GaZnBa(112̄0) slab (P6₃/mmc, #194), film 10.9 angstroms in thickness; r2SCAN+SOC; work function: 2.82 eV
GaPt₃Fe(100) slab (C2/c, #15), film 6.5 angstroms in thickness; PBEsol; work function: 5.12 eV
GaAg₆Au₅, (001) slab, ~12 Å thick ({110} of the parent tetragonal lattice); WC; work function: 4.51 eV
MoTi₄(010) slab (P2₁/m, #11), film 6.5 angstroms in thickness; BEEF-vdW; work function: 4.42 eV
Y5RhAu4 (P4/mmm), (101) surface, 10.3 Å film; vdW-DF; work function: 2.90 eV
Co₂Si₃(0001) slab (P3̄m1, #164), film 13.9 angstroms in thickness; PBEsol; work function: 4.70 eV
PdTi₅Sb₂(100) slab (I4/mcm, #140), film 10.4 angstroms in thickness; r²SCAN; work function: 4.27 eV
Cu₃NiPt(110) slab (Imm2, #44), film 4.2 angstroms in thickness; HSE06; work function: 5.09 eV
TiMoN (I41md), (110) surface, 7.4 Å film; LDA; work function: 3.82 eV
ZnRh₃Hf₄(100) slab (I4/mmm, #139), film 9.2 angstroms in thickness; r2SCAN+SOC; work function: 4.09 eV
AlHf₄P(101) slab (P4/mcc, #124), film 6.1 angstroms in thickness; PBEsol; work function: 3.66 eV
GaAgPtMg(110) slab (F4̄3m, #216), film 11.1 angstroms in thickness; r²SCAN; work function: 4.45 eV